Simulation summary

AlN (aluminum nitride), Zr–Ca defect pair (Zr_Al–Ca_Al), q = +1, S = 1/2, approximately C1 symmetry; r²SCAN on HSE06 geometries; total net spin on aluminum atoms: -0.01 electrons; total net spin on calcium atoms: 0.05 electrons; total net spin on nitrogen atoms: 0.96 electrons; total net spin on zirconium atoms: 0.00 electrons
corundum (alumina), N–Ca defect pair (N_O–Ca_Al), q = -1, S = 1/2, approximately C1 symmetry; DD-PBE0 on HSE06 geometries; total net spin on aluminum atoms: 0.00 electrons; total net spin on calcium atoms: 0.03 electrons; total net spin on nitrogen atoms: 0.86 electrons; total net spin on oxygen atoms: 0.11 electrons